Computed values

Q: What does r2SCAN meta-GGA give for monoclinic Lu6 O18 Pb1 Y5 in Pm?
A: The calculated density is 7.53 g/cm3 and the E_coh per atom is 6.90 eV/atom.

Q: What does HSE06 hybrid DFT give for tetragonal Al1 Li1 N4 P1 Y1 in I-4?
A: The calculated direct band gap is 4.88 eV and the calculated band gap with SOC is 4.66 eV.

Q: What does r2SCAN meta-GGA give for monoclinic Au4 N3 Ta8 in P2/m?
A: The magnetization M is 0.0 Bohr magnetons per atom.

Q: What does r2SCAN meta-GGA give for triclinic Ag7 As16 Be1 In23 Mg1 Se16 in P1?
A: The calculated band-gap energy is 0.1 eV.

Task: estimate the r²SCAN+U result for orthorhombic Mo1 O10 Ti1 V2 in Pmn21.
Answer: calculated band-gap energy 2.2 eV

Task: estimate the HSEsol result for monoclinic Bi1 K1 O2 in C2/c.
Answer: calculated direct band gap 2.66 eV, calculated band gap with SOC 2.65 eV, calculated density 6.25 g/cm3 and energy above the convex hull of competing phases -41 meV atom⁻¹

Task: estimate the r²SCAN+rVV10 result for the (211) surface of BaAg2O2 in I41/amd (remark: perhaps lowered by a distortion).
Answer: E_surf 0.9 J m-2

Q: What does r2SCAN meta-GGA give for BiAlO3 in R-3?
A: The cell volume per atom is 15 Å³ per atom.

Q: What does r2SCAN meta-GGA give for monoclinic As1 Ga1 Ta1 in C2/m?
A: The cell volume per atom is 16 Å³ per atom.

Q: What does r2SCAN meta-GGA give for tetragonal Ge3 Si1 V4 Zr4 in P4mm?
A: The largest atomic magnetic moment is 1.23 Bohr magnetons, the J_s is 0.00 T, the modulus of the electron spin polarization P(E_F) is 0.00 % and the E(lowest non-FM order) − E(FM) is -36 meV per magnetic atom.

Task: estimate the r2SCAN meta-GGA result for Cu3W2O8 in P-1.
Answer: cell volume per atom 12 Å³ per atom

Task: estimate the r2SCAN meta-GGA result for orthorhombic Mo4 Ta1 Ti1 in Cmmm.
Answer: cell volume per atom 16 Å³ per atom

Task: estimate the r2SCAN meta-GGA result for tetragonal Pt3 Sc1 Y4 in I4/mcm.
Answer: calculated density 8.71 g/cm3, energy above the convex hull of competing phases 44 meV atom⁻¹, E_coh per atom 5.76 eV/atom and Fermi-level density of states 1.11 per eV per atom

Task: estimate the r²SCAN+rVV10 result for rhombohedral ordered Ba0.5Ca0.5Te in R-3m.
Answer: ΔE_f -2.0 eV/atom

Q: What does HSE06 hybrid DFT give for rhombohedral Gd1 N1 Si62 in R3m?
A: The calculated band-gap energy is 0.6 eV.

Q: What does optB86b-vdW give for SnO in Cmcm?
A: The ΔE_f is -1.4 eV/atom.
Experimentally, SnO (P4/nmm) has a formation enthalpy of -68.4 kcal/mol (single crystal, 298 K).